First-principles data

When the (100) surface of double perovskite strontium iron molybdate (I4/m) (thickness t = 5.5 Å) is calculated with DFT-r2SCAN, the E_vac − E_VBM is 2.95 eV.

When orthorhombic Sc8Ru6CoRh intermetallic (Cmmm) is calculated with SOGGA (remark: doubtful: it includes the strain energy of another functional's geometry), the formation energy from the elements is -0.49 eV per atom.

When the (100) surface of BaAu2GaSi (P4/nmm) (9.1 Å film) is calculated with DFT-r2SCAN, the γ_surf is 0.78 J/m².

When a Lu substitutional on Sc (next to 8 Sc and 4 Zr) in tetragonal MgSc4Zr intermetallic (P4/mmm) (site fraction 1/16) is calculated with MS-B86bl, the electronic density of states near the Fermi level (within about 0.4 eV) is 1.381 states/eV per atom.